Crystal, Space group, Case, Functional, Remark, Result
cubic BN, -, "C–H defect pair (C(N)–H(i)), charge -1, spin 1/2, about Cs symmetry, nucleus: N with 1 H at 1.04 Å and 3 B at 1.53 Å, 2.38 Å from the atom with the most spin", DD-PBE0 on HSE06 geometries, this charge is never the stable one, isotropic ¹⁴N hfcc 38.0 MHz; dipolar hyperfine coupling T of ¹⁴N (A∥ = A_iso + 2T) 3.55 MHz; Voronoi atomic spin population ρ 0.059 electrons
wurtzite AlN, P63mc, "Pd on Al's site, charge -2, spin 1/2, about Cs symmetry, nucleus: N with 4 Al at 1.89 to 1.91 Å, 3.15 Å from the atom with the most spin", r2SCAN on HSE06 geometries, in a test radical the isotropic part was over 25% off the all-electron value, isotropic ¹⁴N hfcc 9.35 MHz; dipolar hyperfine coupling T of ¹⁴N (A∥ = A_iso + 2T) 1.32 MHz
Si2N2O, Cmc21, "F on O's site next to P on Si's site, charge +1, spin 1/2, about C1 symmetry, nucleus: N with 1 P at 1.65 Å and 2 Si at 1.77 to 1.78 Å, 1.65 Å from the atom with the most spin", r2SCAN on HSE06 geometries, in a test radical the isotropic part was over 25% off the all-electron value, isotropic ¹⁴N hfcc 20.6 MHz; dipolar hyperfine coupling T of ¹⁴N (A∥ = A_iso + 2T) 7.72 MHz
wurtzite GaN, P63mc, "Au on Ga's site, charge +1, spin 3/2, about C3v symmetry, nucleus: N with 4 Ga at 1.94 to 1.95 Å, 4.92 Å from the atom with the most spin, mean of 3 alike", r2SCAN on HSE06 geometries, in a test radical the isotropic part was over 25% off the all-electron value, isotropic ¹⁴N hfcc 1.13 MHz; dipolar hyperfine coupling T of ¹⁴N (A∥ = A_iso + 2T) 0.53 MHz
beta-Si3N4, P63/m, "Rh on Si's site, charge -1, spin 1, about C1 symmetry, nucleus: N with 2 Si at 1.66 Å and 1 Rh at 1.99 Å, 1.99 Å from the atom with the most spin", r2SCAN on HSE06 geometries, in a test radical the isotropic part was over 25% off the all-electron value, isotropic ¹⁴N hfcc 8.12 MHz; dipolar hyperfine coupling T of ¹⁴N (A∥ = A_iso + 2T) 3.13 MHz
zircon (ZrSiO4), -, "N–N defect pair (N(O)–N(O)), charge +1, spin 1/2, about C1 symmetry, nucleus: N with 1 N at 1.36 Å, 1 Si at 1.77 Å and 2 Zr at 2.25 to 2.43 Å, part of the defect, 1.36 Å from the atom with the most spin", PBEsol on HSE06 geometries, "a lower, rearranged state exists", isotropic ¹⁴N hfcc 11.3 MHz; dipolar hyperfine coupling T of ¹⁴N (A∥ = A_iso + 2T) 12.9 MHz; ¹⁴N NQCC 3.71 MHz; Voronoi atomic spin population ρ 0.257 electrons
theta-Al2O3, C2/m, "N on O's site next to a vacancy of O, charge 0, spin 1/2, on the O site with 3 Al at a mean 1.83 Å and the O site with 4 Al at a mean 1.93 Å, about Cs symmetry, nucleus: N with 4 Al at 1.83 to 1.92 Å, part of the defect, 4.12 Å from the atom with the most spin", PBEsol on HSE06 geometries, this charge is never the stable one, isotropic ¹⁴N hfcc 10.2 MHz; dipolar hyperfine coupling T of ¹⁴N (A∥ = A_iso + 2T) 1.98 MHz; ¹⁴N NQCC 1.17 MHz; Voronoi atomic spin population ρ 0.041 electrons